Calculated properties

At the PBEsol level, Ag randomly substituted for Al in copper dialuminide (CuAl2) [I4/mcm, no. 140] (Al-site fraction 4%, overall site fraction 2.9/100) shows a density of 4.75 g cm⁻³ and a volumetric strain with respect to the ideal crystal with an equal number of sites (error bar of at least 0.5 percentage points) of 0.1 %.

According to r2SCAN+rVV10, tetragonal (P42/nmc) HfO2 with La on 6.25% of the cation sites and compensating vacancies on 1.56% of the O sites (clamped to the polar phase's (111) plane at +3% biaxial strain, in its own lowest orientation, one quasi-random Hf30La2O63 cell) (remark: the tetragonal cell is distorted, and is tetragonal only on average) has a density of 9.963 g cm⁻³ and an effective polar optical phonon frequency of 226 1/cm.

According to PBEsol, Ir randomly substituted for Cu in copper (Cu) [Fm-3m, no. 225] (concentration of 12.0 per 100 host sites) has a density of 11.2 g cm⁻³ and a volumetric strain with respect to the ideal crystal with an equal number of sites (error bar of at least 0.5 percentage points) of 4.1 %.